{"formula": "amorphous SrTiO3", "case": "reaction Sr-O + H2 → Sr-H + H-O of one molecule with one Sr-O bond, at one 2.36 Å bond picked as typical, with the attacked Sr bonded to 8 O, and the leaving O to 1 Ti and 3 Sr at angles of 102°, 110° and 118° to the bond, before the molecule comes", "xc": "r2SCAN+rVV10", "remark": "a learned potential made the glass", "Bader charge of the attacked Sr [e]": 1.62, "Bader charge of the leaving O [e]": -1.28}